Calculated properties

- HF-mediated Si–N bond cleavage in the Si(OH)F2-NHSiH3 cluster model of SiN_x in water, associative pathway, 3 additional explicit waters, etchant concentration 1 mol/L: PBE0-D3(BJ)/SMD//B3LYP-D4 (remark: this method missed its lab check; the change with temperature is unreliable; ωB97M-V's Si-N barriers are far below those from measured etch rates) log10 of the reaction rate per bond in 1/s from the Eyring equation at 80 °C with 1 M etchant 6.0